| Formula | Symmetry | Method | Result |
|---|---|---|---|
| tetragonal Ba2Zn4SnSi3 | P4mm | DFT (r2SCAN) | V_zz(Sn) 11.6 ×10²¹ V/m²; EFG asymmetry parameter η at the Sn site 0.00 |
| rhombohedral RhPd2Cu | R3m | DFT (r2SCAN) | V_zz(Rh) -0.61 ×10²¹ V/m²; EFG asymmetry parameter η at the Rh site 0.00; V_zz(Cu) -1.30 ×10²¹ V/m²; EFG asymmetry parameter η at the Cu site 0.00; magnitude of the Cu quadrupole coupling constant 6.93 MHz; highest-frequency Cu NQR line 3.47 MHz |
| Hf2NbRh | P4/mmm | DFT (r2SCAN) | V_zz(Hf) 5.11 ×10²¹ V/m²; EFG asymmetry parameter η at the Hf site 0.43; magnitude of the Hf quadrupole coupling constant 417 MHz; highest-frequency Hf NQR line 87.6 MHz; V_zz(Nb) -6.36 ×10²¹ V/m²; EFG asymmetry parameter η at the Nb site 0.00 |
| L12 Cu3Al | - | DFT (r2SCAN) | V_zz(Cu) -2.47 ×10²¹ V/m²; EFG asymmetry parameter η at the Cu site 0.00; magnitude of the Cu quadrupole coupling constant 13.2 MHz; highest-frequency Cu NQR line 6.58 MHz; V_zz(Al) 0.00 ×10²¹ V/m² |